DFT results

r2SCAN+rVV10 gives a Br atom (bonded to 3 Pd of the surface) of reacted HBr (split into Br (on Pd) and H (on Pd)) on bare Pd(111) surface (adsorption density 0.95 nm⁻²) (remark: other products may be lower) an interatomic distance of the Br-Pd bond (adsorbate to substrate) of 2.54 angstrom and a height h above the top non-H atom of the adsorbate-free slab of 1.9 angstrom.